With DFT (LDA), we obtain for a (001) slab of B1 NbC (film 13.4 angstroms in thickness) (remark: doubtful: it includes the strain energy of another functional's geometry) a surface energy γ of 1.80 J m-2. In the lab, NbC (Fm-3m) shows a mean surface energy of 2.35 J/m².
With DFT (LDA), we obtain for Mo3Ag2 (C2/m, #12) (remark: doubtful: it includes the strain energy of another functional's geometry) a formation energy from the elements of 0.45 eV atom⁻¹.
Calculations on ilmenite-type ZnSnO3 (R-3) with rigid-ion Morse (force field) yield a mean atomic volume of 11.2 Å3/atom.
Calculations on a Be atom occupying an Al lattice site in GaAlNAs (P3m1, #156) (biaxially strained by -1% in the ordered crystal's own (0001) plane, 1 out of 9) with revTPSS yield an electronic density of states near the Fermi level (within about 0.4 eV) of 0.140 states/eV per atom.